Calculated properties

Crystal	Space group	Case	expt.	Method	Remark	Result
Hg<sub>2</sub>Cd<sub>2</sub>S<sub>3</sub>Se	P3m1, No. 156	-	-	PBE	-	density 6.054 g/cm³; ⟨d<sub>NN</sub>⟩ 2.594 Å; lattice constant a 4.267 Å; lattice parameter c 27.88 Å; ⟨d<sub>NN</sub>⟩ (Cd site, 4-fold coordination) 2.605 Å
TiPt<sub>2</sub>CoSi<sub>4</sub>	Pm, No. 6	-	-	PBE	-	density 8.643 g/cm³; ⟨d<sub>NN</sub>⟩ 2.403 Å; lattice constant a 5.455 Å; b-axis length 3.489 Å; lattice parameter c 6.151 Å; lattice angle β of the conventional cell 90.16 degrees
GeSb<sub>2</sub>S<sub>4</sub>	I-4m2, No. 119	-	-	PBEsol	-	density 4.695 g/cm³; ⟨d<sub>NN</sub>⟩ 2.678 Å; lattice constant a 5.418 Å; lattice parameter c 10.71 Å; avg. 1NN shell distance (S site) 2.701 Å
B2NSb	C2/m	-	-	rVV10	-	density 4.896 g/cm³; ⟨d<sub>NN</sub>⟩ 1.707 Å; lattice constant a 14.46 Å; b-axis length 2.765 Å; lattice parameter c 5.698 Å; lattice angle β of the conventional cell 110.4 degrees
HfTi<sub>2</sub>C<sub>3</sub>	C2/m, No. 12	-	-	PBE	-	density 7.770 g/cm³; ⟨d<sub>NN</sub>⟩ 2.200 Å; lattice constant a 5.459 Å; b-axis length 9.456 Å; lattice parameter c 5.450 Å; lattice angle β of the conventional cell 109.5 degrees
CsKGe<sub>2</sub>Cl<sub>6</sub>	P4/mmm, No. 123	-	-	PBEsol	-	density 3.154 g/cm³; ⟨d<sub>NN</sub>⟩ 2.798 Å; lattice constant a 5.178 Å; lattice parameter c 10.41 Å; ⟨d<sub>NN</sub>⟩ (Ge site, 6-fold coordination) 2.593 Å
CuAl<sub>2</sub>CGe	P3m1, No. 156	-	-	PBE	doubtful	density 4.457 g/cm³; ⟨d<sub>NN</sub>⟩ 2.200 Å; lattice constant a 3.487 Å; lattice parameter c 7.152 Å; ⟨d<sub>NN</sub>⟩ (Cu site, 15-fold coordination) 3.007 Å
ZrNbF<sub>6</sub>	Fm-3m, No. 225	under biaxial strain of -3% in the (001) plane	-	PBEsol	-	density 3.744 g/cm³; ⟨d<sub>NN</sub>⟩ 2.014 Å; smallest first-neighbour distance of zirconium 2.000 Å; longest Zr–X distance (X = first-shell neighbor) 2.068 Å; out-of-plane strain ε<sub>⊥</sub> for the (001) orientation 0.487 %
InGaPSb	P222<sub>1</sub>, No. 17	-	-	PBE	-	density 4.983 g/cm³; ⟨d<sub>NN</sub>⟩ 2.558 Å; lattice constant a 6.088 Å; b-axis length 6.103 Å; lattice parameter c 6.051 Å; ⟨d<sub>NN</sub>⟩ (P site, 4-fold coordination) 2.547 Å
Cr<sub>3</sub>AuZn<sub>2</sub>	P-3m1, No. 164	-	-	PBEsol	-	density 9.133 g/cm³; ⟨d<sub>NN</sub>⟩ 2.635 Å; lattice constant a 4.359 Å; lattice parameter c 5.345 Å; ⟨d<sub>NN</sub>⟩ (Cr site, 14-fold coordination) 2.848 Å
MgSn<sub>5</sub>O<sub>6</sub>	P4mm, No. 99	-	-	rev-vdW-DF2	-	density 5.521 g/cm³; ⟨d<sub>NN</sub>⟩ 2.179 Å; lattice constant a 3.866 Å; ⟨d<sub>NN</sub>⟩ (Mg site, 4-fold coordination) 1.982 Å
cubic TaC	-	under biaxial strain of -2% in the (001) plane	unstrained TaC (cubic, Fm-3m): density = 14.5 g/cm³ (293 K)	PBE	-	density 14.78 g/cm³; ⟨d<sub>NN</sub>⟩ 2.194 Å; smallest first-neighbour distance of carbon 2.194 Å; longest C–X distance (X = first-shell neighbor) 2.252 Å; out-of-plane strain ε<sub>⊥</sub> for the (001) orientation 0.548 %